Computed values

We ran optB88-vdW on Hf3Nb3C2N4 (C2/m, No. 12) (C2/m chemical order, 50% hetero-pairs) and found that its ΔH_f is -1.53 eV atom⁻¹.